Simulation summary

D022 Ni3W, (100) facet, film 5.3 angstroms in thickness / hybrid DFT (HSE06) / work function: 4.77 eV
Ga2AgAu2Sc (No. 164), (11-20) facet, film 8.9 angstroms in thickness / DFT (LDA) / work function: 4.64 eV
In2ZnLa3 (No. 123), (110) facet, film 5.3 angstroms in thickness / DFT (r2SCAN) / work function: 2.90 eV
AlCu2, thin film exposing the (10-10) face, thickness ≈ 11 Å, indexed as {211} in the underlying cubic cell / DFT-PBEsol / work function: 4.53 eV
PdZn8 (I4/mmm), (110) surface, 11.5 Å film / DFT (LDA) / work function: 4.03 eV
TiPo (No. 194), (10-10) facet, film 6.4 angstroms in thickness / r2SCAN+SOC / work function: 3.84 eV
Ni3Ga2Al (P-3m1), (11-20) surface, 8.1 Å film / BLYP / work function: 4.37 eV
Sc5Sb4Se (No. 71), (001) facet, film 10.1 angstroms in thickness / DFT (r2SCAN) / work function: 3.99 eV
Sn4CuAuPd2, thin film exposing the (10-10) face, slab thickness of about 11 Å / DFT-PBEsol / work function: 4.31 eV
TiSc4O4Se4 (No. 12), (100) facet, film 6.6 angstroms in thickness / DFT (r2SCAN) / work function: 3.74 eV
SnSb3Te6, selenium substituting for tellurium (site 3 of 6) in a sheet, site fraction 1/12 / DFT (r2SCAN) / work function: 4.93 eV
B11 AuTi, (100) facet, film 9.9 angstroms in thickness / DFT-PBEsol / work function: 3.87 eV
YSc2N3 (Pmmn), (100) surface, 8.1 Å film / DFT-PBEsol / work function: 2.89 eV
In4ZnBa (No. 63), (110) facet, film 9.0 angstroms in thickness / hybrid DFT (HSE06) / work function: 3.20 eV
PtHf2Si2 (No. 127), (100) facet, film 9.5 angstroms in thickness / DFT (r2SCAN) / work function: 3.62 eV
W4Ti (No. 87), (110) facet, film 14.9 angstroms in thickness / MS-PBEl / work function: 3.97 eV
AlGa2N3 (No. 20), (110) facet, film 4.2 angstroms in thickness / DFT (r2SCAN) (remark: doubtful) / work function: 5.68 eV
Al3Pd2IrY3 (No. 189), (10-10) facet, film 6.0 angstroms in thickness / DFT (r2SCAN) / work function: 2.89 eV
Sn4Ni2Pd (No. 12), (001) facet, film 10.1 angstroms in thickness / r2SCAN+rVV10 / work function: 4.43 eV
Zn5Sc6Si (No. 65), (010) facet, film 14.0 angstroms in thickness / DFT (r2SCAN) / work function: 3.97 eV
Pd4Nb5As4, thin film exposing the (110) face, ~7 Å thick, outermost Pd replaced by Pt / DFT-PBEsol / work function: 4.60 eV
Ca2CuO2Cl2 (I4/mmm), (100) surface, 5.7 Å film / HSEsol (remark: doubtful) / work function: 4.96 eV
NiCaSi2 (No. 63), (001) facet, film 5.8 angstroms in thickness / hybrid DFT (HSE06) / work function: 4.04 eV
WTi6O12 (No. 148), (11-20) facet, film 9.0 angstroms in thickness / r2SCAN+D3(BJ) / work function: 3.79 eV